With DD-PBE0 on HSE06 geometries, we obtain for a lanthanum atom occupying a hafnium lattice site (LaHf) in monoclinic HfO2 (q = +2, S = 3/2, approximately C1 symmetry) (remark: a lower, rearranged state exists) a combined contribution of all hafnium atoms to the net spin magnetisation of -0.10 electrons, a combined contribution of all lanthanum atoms to the net spin magnetisation of 0.04 electrons and a combined contribution of all oxygen atoms to the net spin magnetisation of 3.06 electrons.